Calculated properties

Task: estimate the TASK result for V_O near the a-HfO$_{2}$/a-Al$_{2}$O$_{3}$ interface (0.1 Å into the a-Al$_{2}$O$_{3}$ from interface 1) (remark: one site in one model; a metastable level in HSE06; a nearby site is lower; a lower state of another sort isn't counted; the same calculation in HSE06 missed its lab check).
Answer: thermodynamic transition level ε(+1/0) relative to the valence band maximum of amorphous HfO$_{2}$ 3.34 eV